crystal, symmetry, system, method, remark, enthalpy of formation [eV atom⁻¹], lab value
Nb4BC, Fdd2, -, MACE-MPA-0 (machine-learned potential), -, -0.42, -
Al2InP2As, P63mc, -, LDA, doubtful: it includes the strain energy of another functional's geometry, -0.41, -
Co3B, I-42m, -, PET-OMat-S (machine-learned potential), -, -0.17, -
In8YLa2Ca, R3m, -, mBEEF, doubtful: it includes the strain energy of another functional's geometry, -0.54, -
RhIr9Nb2, P4/mmm, -, r2SCAN+rVV10, -, -0.40, -
TiAuAl, I4mm, -, AM05, doubtful: it includes the strain energy of another functional's geometry, -0.46, -
Cu2SO5, C2/m, -, PBEsol, -, -1.00, "formation enthalpy -223.8 kcal/mol (single crystal, 298 K)"
Ir3S2Te4, C2/m, -, HSE06, doubtful: it includes the strain energy of another functional's geometry, -0.44, -
Al2Ni2Sc, P4/nmm, -, r2SCAN-L, doubtful: it includes the strain energy of another functional's geometry, -0.54, -
Rb3CsC4O4, Amm2, -, revTPSS, doubtful: it includes the strain energy of another functional's geometry, -0.84, -
Cr3W3Os2S8, P1, -, r2SCAN, -, -0.30, -
ZnPt2Ge2, P-3m1, -, PET-OMAD-S (machine-learned potential), -, -0.37, -
NiHf4Ge4, C2/m, -, PBEsol, -, -0.72, -
TiZr2Se6, P-31m, -, r2SCAN+D3(BJ), -, -1.47, -
Sr2AgPdNi8, P-6m2, -, r2SCAN, -, 0.00, -
NbSiSe, P4/nmm, "2D sheet, 1 ML", OFR2, doubtful: it includes the strain energy of another functional's geometry, -0.70, -